Mo4Cr3 [#139] / DFT (r2SCAN) / shear modulus G 114 GPa / E-modulus 283 GPa / Poisson ratio 0.24 / density ρ 8.88 g cm⁻³ / hydrostatic bulk modulus 181 GPa / A_U 0.46
Ca2ZnIn [#123] / DFT (r2SCAN) / magnitude of e²qQ/h at the Zn site 5.90 MHz / highest pure quadrupole resonance frequency of zinc 1.77 MHz / principal EFG component V_zz at the In site -9.81 ×10²¹ V/m² / EFG asymmetry parameter η at the In site 0.00 / magnitude of e²qQ/h at the In site 183 MHz / highest pure quadrupole resonance frequency of indium 30.5 MHz